Calculated properties

r2SCAN+rVV10 run on Bi₂Pd₂Ba (P4/nmm) finished: density of states at the Fermi level = 0.53 per eV per atom
r2SCAN run on ZnCa₂AsP (Cmc2₁) finished: 3d-projected electron count per Zn site in the occupied bands = 10, normalized first moment of the occupied Zn 3d projected density of states about the VBM = -7.12 eV, 4s-projected electron count per As site in the occupied bands = 1.8, normalized first moment of the occupied As 4s projected density of states about the VBM = -10.39 eV, 4p-projected electron count per As site in the occupied bands = 4.9, normalized first moment of the occupied As 4p projected density of states about the VBM = -1.96 eV
r2SCAN run on SnPt₄Sb₃ (Pmm2) finished: ε″ (interband, 0.5 eV) = 100, ε″ (interband, 0.75 eV) = 50, ε″ (interband, 1 eV) = 37, ε″ (interband, 1.25 eV) = 31, ε″ (interband, 1.5 eV) = 29, ε″ (interband, 2 eV) = 19
r2SCAN run on AlV₅C₂ (Immm) finished: intraband plasma frequency = 3.31 eV, rms band velocity at the Fermi level = 3.22 ×10⁵ m/s, product of electrical resistivity ρ and carrier mean free path λ = 15.3 ×10⁻¹⁶ Ω m², ω_p,min = 2.55 eV, maximum Drude plasma frequency = 3.72 eV, best-axis ρλ = 11.4 ×10⁻¹⁶ Ω m²